DFT results

Q: What does B2GP-PLYP-D3(BJ)//ωB97X-D3(BJ) give for e + BFCl2 → F + BCl2+ + 2e (dissociative ionization, gas phase) (remark: not checked against measurements)?
A: The thermodynamic threshold energy at 0 K is 14.33 eV.